First-principles data

With r2SCAN+rVV10, we obtain for initially bare α-Al2O3(0001), after replacing 10.2 O per nm² by 2 F each (1.37 nm² cell) (remark: a rebuilt layer, which a real surface needn't reach; from a provisional projection) an average F–Al ICOHP of added F bonded to 2 Al of -5.20 eV and a mean ICOBI per F–Al bond, added F with 2 Al neighbours of 0.37.